Simulation summary

| Formula | System | Theory | Remark | Result |
|---|---|---|---|---|
| β-Si<sub>3</sub>N<sub>4</sub>(0001) with surface densities of 6.0 nm⁻² for NH<sub>2</sub> and 6.0 nm⁻² for NH | band of the bend of NH bonded to two Si (the highest in wavenumber of 3 such; one mode per cell) at the reacting site after the step N-HfCl3* + NH3 → N-HfCl2(NH2)* + HCl (earlier: HfCl4 binds at N-H and loses Cl as HCl), 1.5 nm² cell | rev-vdW-DF2 | not checked against measurements; the product may have lower forms | infrared intensity (per cell, field normal to the surface) 0.0 km/mol |
| fcc Ir symmetric tilt Σ5 (310)/[001] GB with Sn solute | most stable site, one solute atom per 0.94 nm² | r2SCAN | - | shortest Sn-Ir distance from the solute 2.73 Å; Bader charge of the Sn solute 1.10 e; Voronoi volume of the Sn solute 17.8 Å³ |